Task: estimate the DD-PBE0 on HSE06 geometries result for Mn on Si's site in diamond cubic Si (Fd-3m) (charge -1, spin 2, about Cs symmetry) (remark: may be spin-contaminated).
Answer: summed spin population Σρ(Mn) 4.01 electrons and summed spin population Σρ(Si) -0.01 electrons